According to r2SCAN+rVV10, BeBiRbS3 (P21/m, monoclinic) has an occupied S 3p band center relative to the valence band maximum of -2.06 eV.

At the r2SCAN level, Pd3Pt4V (C2/m, monoclinic) shows an electronic density of states N(E_F) with SO coupling of 0.89 per eV per atom.